{"compound": "protonolysis reaction AlCl₃(g) + N₂H₄(g) → Al(NH₂NH)Cl₂(g) + HCl(g)", "method": "collision-limit rate theory on ωB97M-V//ωB97X-D3(BJ)", "remark": "this method missed its lab check on rates; no saddle was found, and the real rate may be far lower; the pair may be trapped as a complex; a second search found a slower path, over a saddle", "log10 of an upper bound on the fraction of collisions that lead to reaction at 100 °C in the high-pressure limit": -6.0, "log10 of an upper bound on the fraction of collisions that lead to reaction at 200 °C in the high-pressure limit": -4.8, "log10 of an upper bound on the fraction of collisions that lead to reaction at 300 °C in the high-pressure limit": -4.0, "log10 of an upper bound on the fraction of collisions that lead to reaction at 400 °C in the high-pressure limit": -3.4}
{"compound": "amorphous Si₃N₄ with one added Y atom", "system": "mean over cells' lowest sites", "method": "PBEsol on r2SCAN geometries", "remark": "not checked against measurements; a learned potential made the glass; the guest binds to a flaw of the glass in some cells", "(+/3+) transition level above the valence band [eV]": 0.66}
{"compound": "As-doped 2H-MoS₂ (P63/mmc) with 1% of S sites substituted (3.7×10²⁰ cm⁻³)", "system": "bulk layered crystal, periodic array of neutral dopants, at the undoped r2SCAN+rVV10 lattice, no spin-orbit coupling", "method": "TASK on r2SCAN+rVV10 geometries", "remark": "not checked against measurements", "height of the valence-band maximum (VBM) above the Fermi energy [eV]": 0.236, "depth of EF below the CB edge [eV]": 1.426}
{"compound": "gas-phase dissociation Mo(iPrCp)2H⁺ (rearranged) → Mo(iPrCp)H + iPrCp⁺ (rearranged)", "method": "ωB97M-V//ωB97X-D3(BJ)", "remark": "not checked against measurements; a ground state's spin is unsure", "fragmentation energy at 0 K [eV]": 6.26}
{"compound": "clean GaP(001)-2×4 with mixed dimers", "system": "reaction InCl(g) → InCl* (adsorption of a growth species), 2.36 nm² cell", "method": "r2SCAN+rVV10", "remark": "not checked against measurements", "adsorption energy (negative if bound) [eV]": -1.40}
{"compound": "a free-standing (100) film of 10 cation layers cut from tetragonal (P42/nmc) HfO2", "system": "indexed on a 3.6 × 3.6 × 5.2 Å cell, bare", "method": "one-shot HSE06 on r2SCAN+rVV10 orbitals and geometries", "remark": "not checked against measurements; it may have no barrier to the lower form; only metastable; the k-mesh can miss a band edge", "EA (bulk band edge, mean of both faces) [eV]": 1.56}
{"compound": "nitrogen vacancy near the a-Al₂O₃/a-Si₃N₄ interface", "system": "0.2 Å into the amorphous Si3N4 from interface 2, at a site bonded to 2 Al + 2 Si", "method": "TASK", "remark": "one site in one model; the defect moves or rebonds away from this site; includes a wider rearrangement of the stack; the same calculation in HSE06 missed its lab check", "U_eff (q = +1) [eV]": 0.92}
{"compound": "ZnGaInO₄", "space_group": "P2/m", "system": "complex formed by lithium substituting for zinc and nitrogen substituting for oxygen, Ga and Zn ordered in rows, charge -1, spin 1/2, on the O site with 2 Ga and 2 Zn at a mean 2.03 Å, about Cs symmetry, nucleus: Ga with 4 O at 1.88 to 2.09 Å and 1 N at 1.90 Å, 1.9 Å from the atom with the most spin, mean of 2 alike", "method": "DD-PBE0 on HSE06 geometries", "remark": "the isotropic part lacks core polarization", "isotropic hyperfine parameter a(⁶⁹Ga) [MHz]": -132, "⁶⁹Ga anisotropic hyperfine parameter b (A∥ = a + 2b) [MHz]": 1.49}
{"compound": "RuAl", "space_group": "Pm-3m", "system": "(4 4 -1) surface, unreconstructed, vicinal to (110), lowest-energy edge termination in PBEsol at midway chemical potentials, whose least coordinated atom is Al with 7 neighbours, with 0.5 more Al atoms per period than the crystal and its terraces would have", "method": "RPBE on rescaled PBEsol geometries", "remark": "not checked against measurements", "electron work function [eV]": 4.52}
{"compound": "ion-pair production in the gas phase (e + SeF₆ → SeF₅⁺ + F⁻ + e)", "method": "r2SCAN-D4//ωB97X-D3(BJ)", "remark": "not checked against measurements", "thermodynamic threshold energy at 0 K [eV]": 11.20}
{"compound": "reaction SiF₄(g) + Si₂H₆(g) → SiH₃SiF₃(g) + SiH₃F(g)", "method": "ωB97X-D3(BJ)", "molar activation entropy from infinitely separated reactants along the singlet reaction path at 1 bar and 298 K [J/(mol K)]": -154.8, "zero-point energy of the singlet transition state relative to the separated reactants [kJ/mol]": 7.3}
{"compound": "Σ3 (110)/(114) [11̄0] asymmetric tilt grain boundary in gold, fcc phase", "method": "LAK + Landauer transport", "remark": "the same calculation in r2SCAN missed its lab check", "specific resistance [fΩ m²]": 0.137, "mean electron reflection probability for incidence from the (110) grain [%]": 12.2, "mean electron reflection probability for incidence from the (114) grain [%]": 9.51, "Landauer conductance per unit area [×10¹⁵ S/m²]": 0.7952}